Computed values

* Ca$_{5}$Pd$_{4}$Ag (101) in P4/mmm, 3.4 Å slab: DFT (r2SCAN) surface energy 0.98 J/m²